Computed values

formula & case & functional & remark & energy of the parent bulk crystal relative to the bulk monoclinic (P21/c) phase [meV per cation] \\
\hline
freestanding (111)-oriented ZrO$_2$ thin film 5 cation layers thick, cut from the ferroelectric orthorhombic Pca2_1 phase & polar axis [001], (1×2) surface cell of 92 Å² with 1 × (OH⁻ adsorbed on the P+ surface, H⁺ on the P− surface) & one-shot HSE06 on r²SCAN+rVV10 orbitals and geometries & not checked against measurements & 62.4 \\
a free-standing (001) film of 4 cation layers cut from polar orthorhombic (Pca21) HfO2 & polar axis c, with 2 × (O replaced by 2 F) on each face per 26 Å² cell, faces named by its polarization as cut & LDA on r²SCAN+rVV10 geometries & not checked against measurements & 48.6 \\
freestanding (001)-oriented Hf$_{0.5}$Zr$_{0.5}$O$_2$ thin film 6 cation layers thick, cut from the ferroelectric orthorhombic Pca2_1 phase & polar c axis, alternating Hf and Zr planes, 1 HF adsorbed on each surface per 26 Å² cell, surfaces labeled by the as-cut polarization & r²SCAN+rVV10 & not checked against measurements & 39.3 \\